Task: estimate the r2SCAN result for interstitial Al in Zn3N2 (Ia-3) (remark: with one Zn atom pushed out of its site, may include the filling of a band).
Answer: intercalation voltage for one added Al atom -0.62 V

Q: What does r2SCAN give for interstitial aluminum (Al_{i}) in Hf2B3 (Cmcm, no. 63) (remark: with one B atom pushed out of its site)?
A: The intercalation voltage for one added Al atom is -1.59 V and the change in cell volume induced by one extra aluminum atom is 19.6 Å^3.

Q: What does r²SCAN+U give for interstitial aluminum (Al_{i}) in BaNiO2 (Cmcm, no. 63) (remark: with one Ni atom pushed out of its site)?
A: The intercalation voltage for one added Al atom is 0.53 V and the change in cell volume induced by one extra aluminum atom is 36.8 Å^3.